Calculations on the reaction SiH3I* → SiH3* + I* on Si-terminated PtSi(011) (axes b < a < c) with harmonic transition-state theory on RPBE//rev-vdW-DF2 (remark: the reactant is unbound in this method, so this means little) yield a log10 of the forward rate constant in s⁻¹ (200 °C) of 9.5, a log10 of the forward rate constant in s⁻¹ (300 °C) of 9.9 and a log10 of the forward rate constant in s⁻¹ (400 °C) of 10.3.
Calculations on Al(CH₃)₃* + RhCl(CO)₂* → Al(CH₃)₃Cl* + Rh(CO)₂* on RhAl(110) (Al/Rh termination) with harmonic transition-state theory on rev-vdW-DF2 (remark: this method missed its lab check on barriers) yield a log10 of the forward rate constant in s⁻¹ (200 °C, per site at unit coverages) of 9.8, a log10 of the forward rate constant in s⁻¹ (300 °C, per site at unit coverages) of 10.3 and a log10 of the forward rate constant in s⁻¹ (400 °C, per site at unit coverages) of 10.7.
Calculations on an O atom (bonded to 1 In, 1 Ga and 1 Zn; 2.75 Å from the defect) at an O vacancy holding two H (charge +2; as one H on metal and a hydroxyl; the missing O was bonded to 1 In, 1 Ga and 2 Zn; nearest metals In at 2.0 Å, Zn at 2.2 Å, Zn at 2.4 Å, Ga at 2.6 Å and Zn at 3.5 Å) in a-In–Ga–Zn–O with cation ratio In:Ga:Zn = 1:1:2 with HSE06 on r²SCAN geometries (remark: such values missed their lab check; a learned potential made the glass; includes a lasting rearrangement of the glass; the sign means little, as η is near 1) yield a quadrupole coupling C_Q of ¹⁷O of 3.53 MHz.
Calculations on a Zn atom (bonded to 5 O at 1.98 to 2.11 Å) in a-In–Ga–Zn–O with cation ratio In:Ga:Zn = 3:1:1 (quenched, defect-free, sample ID 2) with DFT-r2SCAN (remark: such values missed their lab check; a learned potential made the glass) yield a quadrupole coupling C_Q of ⁶⁷Zn of 16.7 MHz and a field-gradient asymmetry η of 0.40.